{"compound": "tetragonal KRb₃Sr₄Bi₃As", "space_group": "I4mm, tetragonal", "method": "r2SCAN+SOC", "formation energy referenced to the I4mm phases of KRb₃Sr₄Bi₄ and KRb₃Sr₄As₄ [meV atom⁻¹]": 8.984}